{"formula": "zinc-blende GaAs", "sg": "F-43m", "case": "As on Ga's site next to Si on Ga's site, charge +1, Cs symmetry", "xc": "PBEsol at r2SCAN's lattice", "remark": "the cell may be too small", "average distance between the defect Si and its 4 neighbouring As atoms in a supercell of 64 lattice sites sampled at a single k-point [angstrom]": 2.380}